DFT results

AgTmPo2 (P-421m, no. 113) by r2SCAN+rVV10 → heat of formation -0.8 eV atom⁻¹
Bi4ThY (P4mm, no. 99), (111) facet by r2SCAN+rVV10 → surface energy γ 0.8 J m-2
TiLi2S2 (P-3m1, no. 164) by r²SCAN → volume 16 A^3/atom
NbNaO2 (P63/mmc, no. 194) by r²SCAN → density 5.64 g/cm^3, formation energy with respect to competing phases -88 meV/atom, E_coh per atom 5.76 eV atom⁻¹